Simulation summary

We ran GGA-PBEsol on wurtzite boron nitride (+1.6% isotropic strain within the (112̄0) plane) and found that its ε⊥ (normal to the (112̄0) plane) is -0.309 %.
When nickeline (nickel arsenide) (-1% isotropic strain within the (112̄0) plane) is calculated with GGA-PBEsol, the ε⊥ (normal to the (112̄0) plane) is 1.124 %.
We ran GGA-PBEsol on Föppl-structure lithium peroxide (+3% isotropic strain within the (112̄0) plane) and found that its ε⊥ (normal to the (112̄0) plane) is -1.282 %.
When AlBP₂ (P3m1) (-0.5% isotropic strain within the (112̄0) plane) is calculated with GGA-PBEsol, the ε⊥ (normal to the (112̄0) plane) is 0.244 %.
We ran GGA-PBEsol on 6H-SiC (P63mc) (+2.4% biaxial strain in the (11-20) plane) and found that its ε⊥ (normal to the (112̄0) plane) is -0.701 %.
When δ-AuSn (+3% isotropic strain within the (112̄0) plane) is calculated with GGA-PBEsol, the ε⊥ (normal to the (112̄0) plane) is -4.104 %.
We ran GGA-PBEsol on zinc silicon nitride (R3m) (+4.5% isotropic strain within the (112̄0) plane) and found that its ε⊥ (normal to the (112̄0) plane) is -2.249 %.